PBEsol at r2SCAN's lattice gives a pair made of a Si atom occupying an Y lattice site and a N atom occupying an O lattice site in bixbyite yttrium(III) oxide (charge 0, C1 symmetry, local vibrational mode: the 3rd highest of 4) (remark: its lab check passed, but had no case like this) a harmonic vibrational frequency of 669 1/cm.
HSE06 at r2SCAN's lattice gives Si on Ga's site next to interstitial N in wurtzite GaN in P63mc (charge +1, Cs symmetry, local vibrational mode: the highest of 11, mainly a stretch of N-N) a harmonic vibrational frequency of 1338 1/cm.
r2SCAN+rVV10 gives the band of the symmetric Ru-C stretch of CH3 bonded to three Ru (2 modes per cell) at the reacting site before the step AlMe2* → AlMe* + Me* (earlier: AlMe3 monomer dissociates at its bond to Me) on bare Ru(0001) (1.0 nm² cell) (remark: such values missed their lab check in r2SCAN+rVV10; one Me had left the Al atom beforehand, which the equation doesn't show; other bonds also changed, which the equation doesn't show) a mean harmonic wavenumber weighted by IR intensity of 383 1/cm and a harmonic frequency ω of the deuterated analog (D for H) of 360 1/cm.
PBEsol gives the band of the bend of CH bonded to two C and Mo (the 5th highest in wavenumber of 6 such; one mode per cell) at the reacting site after the step aniline → NHPh* + H* (aniline dissociates at a bond to H) on pristine Mo(110) slab (computational cell 1.1 nm² in area) (remark: such values missed their lab check in r2SCAN+rVV10; the product may have lower forms) a harmonic frequency of 787 1/cm.
PBEsol predicts that the band of the bend of CH bonded to two C and Ru (the 6th highest in wavenumber of 6 such; 3 modes per cell) at the reacting site after the step RuCp2 → Ru(C5H5)* + C5H5* on pristine Ta(110) slab (computational cell 1.2 nm² in area) (remark: such values missed their lab check in r2SCAN+rVV10; the product may have lower forms) has a mean harmonic wavenumber weighted by IR intensity of 752 1/cm.
r2SCAN+rVV10 gives the band of the O-H stretch of OH bonded to two Hf (one mode per cell) at the reacting site before the step O-H* + (O)2HfCl2* → (O)3HfCl* + HCl (earlier: HfCl4 binds at O-H and loses Cl as HCl, then the grafted group loses Cl as HCl to another O-H; one surface proton had also moved) on hydroxylated monoclinic HfO2(001), with 7.6 bridging OH per nm² (1.1 nm² cell) (remark: such values missed their lab check in r2SCAN+rVV10) a harmonic frequency of 3813 1/cm, an anharmonicity-corrected wavenumber (Morse model) of 3627 1/cm and a harmonic frequency ω of the deuterated analog (D for H) of 2775 1/cm.
r2SCAN+rVV10 predicts that the band of the Ge-N stretch of N bonded to two C and Ge (mixed with the motion of the slab's own bonds; the lower in wavenumber of 2 such; one mode per cell) at the reacting site after the step Hf(NEtMe)4 → Hf(NEtMe)3* + NEtMe* on p(2×2) asymmetric-dimer phase of bare Ge(100) (computational cell 1.3 nm² in area) (remark: the product may have lower forms) has a harmonic frequency of 324 1/cm and a harmonic frequency ω of the deuterated analog (D for H) of 281 1/cm.
PBEsol gives the band of the bend of OH bonded to Ga and In (mixed with the bend of NH bonded to C and Si; the lower in wavenumber of 2 such; one mode per cell) at the reacting site before the step O-SiH2(NHtBu)* + H2O → O-SiH2(OH)* + tBuNH2 (earlier: SiH2(NHtBu)2 binds at O-H and loses NHtBu as tBuNH2) on amorphous InGaZnO$_4$ surface with 6.9 OH groups per nm² (computational cell 1.2 nm² in area) (remark: such values missed their lab check in r2SCAN+rVV10; one small patch, and a learned potential made the glass) a harmonic frequency of 682 1/cm.
RPBE at r2SCAN's lattice gives interstitial O in zinc-blende InP in F-43m (charge 0, C1 but nearly Cs symmetry, local vibrational mode: the 2nd highest of 5 found about its light atoms) (remark: the defect has a further local mode, which wasn't calculated) a harmonic frequency calculated in the 64-atom host supercell with one k-point of 395 1/cm.
HSE06 at r2SCAN's lattice gives a pair made of the Zr vacancy and a Si atom occupying a Zr lattice site in m-zirconium oxide (charge -4, C1 symmetry, local vibrational mode: the 3rd highest of 3, mainly a stretch of O-Si) (remark: its lab check passed, but had no case like this) a harmonic vibrational frequency of 880 1/cm.
PBEsol predicts that the band of the Hf-H stretch of HfH bonded to four O (one mode per cell) at the reacting site after the step O-Hf(OMe)3* → O-HfH(OMe)2* + H2C=O (earlier: Hf(OMe)4 monomer binds at O-H and loses OMe as MeOH) on α-cristobalite SiO$_2$(101) with a single-silanol density of 4.9 nm⁻² (computational cell 1.6 nm² in area) (remark: such values missed their lab check in r2SCAN+rVV10; another conformer than in r2SCAN+rVV10; the product may have lower forms) has a harmonic frequency of 1681 1/cm.
rev-vdW-DF2 gives the band of the antisymmetric C-H stretch of CH3 bonded to N (one mode per cell) at the reacting site after the step N-Hf(NH2)(NEtMe)2* + NH3 → N-Hf(NH2)2(NEtMe)* + HNEtMe (earlier: Hf(NEtMe)4 binds at N-H and loses NEtMe as HNEtMe, then NH3 replaces the grafted group's NEtMe with NH2, releasing HNEtMe) on β-Si3N4(0001) with 6.0 NH2 and 6.0 NH per nm² (1.5 nm² cell) (remark: such values missed their lab check in r2SCAN+rVV10; the product may have lower forms) a harmonic frequency of 2997 1/cm.